crystal; system; functional; remark; a [Å]; b lattice parameter [Å]; cell length c [Å]; Vf.u. [Å³]; largest cell-angle deviation Δθ_max from 90° [deg]
superlattice of alternating rutile TiO2 and HfO2 layers in the (101) orientation; 1/3 periodicity in cation planes, stress-free cell of Pc symmetry, with a, b and c following the ideal rutile axes; LDA; not checked against measurements; 4.732; 4.747; 3.129; 35.14; 0.2